crystal	system	method	remark	result
aqueous reaction Si(OH)₂F-NHSiH₃ + HF + H₃PO₄ (Si–N cleavage, silicon nitride cluster model)	associative mechanism, 3 additional explicit waters, preformed etchant complex at 1 mol/L	ωB97M-V/SMD//B3LYP-D4	this method missed its lab check	electronic energy of the adduct (third intermediate) referenced to the infinitely separated reactants -100.9 kJ mol⁻¹; E_elec rel. to isolated reactants (TS4, Si-N breaking) -69.3 kJ mol⁻¹; relative electronic energy of the product complex (separated reactants set to zero) -111.5 kJ mol⁻¹
the aqueous cleavage of the Zr-O bond of Zr(OSiH3)2(OH)-OSiH3 (a cluster model of a silicate of Zr) by H2O2 (keeping its O-O bond)	3 further explicit waters, etchant at 1 mol/L, a path on which the metal first binds the new group	ωB97M-V/SMD//B3LYP-D4	this method missed its lab check; includes the metal's uptake of water; the metal may hold too few waters; forms with a further bridge, which can be much lower, were left out	ΔE(INT3) from separated reactants, intact bond and new non-H2O group on the metal -101.8 kJ mol⁻¹; E_elec rel. to isolated reactants (TS4, Zr-O breaking) -75.4 kJ mol⁻¹; relative electronic energy of the product complex (separated reactants set to zero) -98.2 kJ mol⁻¹
aqueous-phase Si–N bond cleavage by H2O in the silicon nitride model cluster Si(NH₂)₂(OH)-NHSiH₃	neat H₂O, associative path, 2 added explicit H₂O	ωB97M-V/SMD//B3LYP-D4	this method missed its lab check	electronic energy of the adduct (third intermediate) referenced to the infinitely separated reactants -44.1 kJ mol⁻¹; E_elec rel. to isolated reactants (TS4, Si-N breaking) -36.1 kJ mol⁻¹; relative electronic energy of the product complex (separated reactants set to zero) -104.1 kJ mol⁻¹